[a mean-field microkinetic model on optB88-vdW//rev-vdW-DF2 (worse than guessing on published processes)] thermal ALD of Mo on Mo(110) from MoO2(acac)2, then CO, doses: 10 Pa for 2 s then 100 Pa for 10 s, with 5 s purges, acac: acetylacetonate (remark: this model missed its lab check; the model has no sink for the precursor's carbon, so any that stays limits growth; no growth of Mo, with solid C favoured; that may be false, as this functional puts deposition too far uphill): net Mo deposition per ALD cycle at 100 °C = 0.00 atoms/nm², net Mo deposition per ALD cycle at 200 °C = 0.00 atoms/nm², net Mo deposition per ALD cycle at 300 °C = 0.00 atoms/nm², net Mo deposition per ALD cycle at 400 °C = 0.00 atoms/nm²